Ti2Rh (I4/mmm), Ru substituting for Rh, 1 in 9; r2SCAN; density of states within about 0.4 eV of the Fermi level 0.594 states/eV per atom
zinc-blende ZnS, Au_Zn defect, 12.5% Au substitution; r2SCAN; lattice constant a 5.420 Å; mean distance from the doped site to its 4 nearest neighbours 2.435 Å; change in volume per atom 1.705 %
Pd6LaTe2 (Cm), Pd_Te^0 defect (5-fold site), 36-atom cell, chemical potentials of the pure elements; r2SCAN+SOC (remark: doubtful: it includes the strain energy of another functional's geometry); formation energy 2.36 eV
Co2RuMgC (P4/mmm), Mg_Co^0 defect, 30-atom cell, chemical potentials of the pure elements; PBEsol; formation energy 0.48 eV
Zn2AuTa (Cmmm); r2SCAN; elastic Debye temperature 265.7 K
RhNiCuZn (F-43m), (110) surface, 6.1 Å film; LDA; work function 5.23 eV
NbRb2F6 (P-3m1), O_F defect, 8.33% O substitution; r2SCAN+SOC; density of states within about 0.4 eV of the Fermi level 0.579 states/eV per atom
(0001) Cu3Si surface (P63/mmc), film thickness 4.1 Å; HSEsol; theoretical band gap 0.00 eV